Computed values

| formula | space group | system | functional | result |
|---|---|---|---|---|
| AgAl3 | C2/m, #12 | - | DFT (PBEsol) | volume 16.3 Å³ per atom |
| C2SiTa | R3m, #160 | (11-20)-oriented surface, 6.4 Å thick film | DFT (PBE) | electron affinity 4.06 eV |
| CdSn2O3 | C2/m | N substituting for O (next to 1 Cd and 3 Sn), 1 in 18 | r²SCAN+rVV10 | calculated widest gap near the Fermi level 0.599 eV; calculated gap between filled and empty levels 0.430 eV |
| Pt10HgPbSi2 | Pmmm | neutral Pb-on-Pt antisite (site 3 of 4), 28-atom cell | DFT (PBEsol) | density of states within about 0.4 eV of the Fermi level 0.294 states/eV per atom |